Within RPBE//rev-vdW-DF2, SiBrN(CH3)2* → SiN(CH3)2* + Br* on the Si-terminated TaSi2(10-12) surface (remark: not checked against measurements) is found to have a reaction energy (each species adsorbed separately) of -0.37 eV.